DFT results

With DFT-PBEsol, we obtain for Ca2Mn3O8 in C2/m a magnetic moment per atom of 0.69 μB per atom.